Calculated properties

r2SCAN+rVV10 gives Cu3Au-type Pt$_3$Zn a density of states N(E) averaged over approximately E$_F$ ± 0.2 eV of 0.866 states/eV per atom and an average v$_F$ of 4.270 10⁵ m/s. PBEsol predicts that the (001) surface plane of B20 nickel monosilicide (space group No. 198) (9.0 Å thick) has a density of states N(E) averaged over approximately E$_F$ ± 0.2 eV of 0.337 states/eV per atom. revPBE predicts that LaScTe (space group P4/nmm) has a density of states N(E) averaged over approximately E$_F$ ± 0.2 eV of 0.905 states/eV per atom. PBEsol gives a slab model of the (010) surface of PdAuSn$_8$ (≈12-Å-thick layer, indices in the ordered crystal's lattice basis) a density of states N(E) averaged over approximately E$_F$ ± 0.2 eV of 0.452 states/eV per atom. r2SCAN predicts that the (001) surface plane of RhSn (space group No. 198) (10.2 Å thick) has a density of states N(E) averaged over approximately E$_F$ ± 0.2 eV of 0.492 states/eV per atom. LDA predicts that B2 AuMg (space group Pm-3m) has a density of states N(E) averaged over approximately E$_F$ ± 0.2 eV of 0.272 states/eV per atom and an average v$_F$ of 13.07 10⁵ m/s. PBEsol gives a slab model of the (110) surface of Li (lithium) (~11 Å thick, outermost Li replaced by Sc) a density of states N(E) averaged over approximately E$_F$ ± 0.2 eV of 1.207 states/eV per atom. PBE predicts that the (110) surface of CoAl3 (space group P4/mmm) (5.8 Å film) (remark: doubtful) has a density of states N(E) averaged over approximately E$_F$ ± 0.2 eV of 0.781 states/eV per atom.